zinc-blende cadmium telluride, Mn-for-Cd substitution (Mn_Cd)
functional: DD-RSH-CAM
Mn–Te nearest-neighbour bond length for charge 0: 2.79 Å
off-center displacement of Mn (charge state 0): 0.04 Å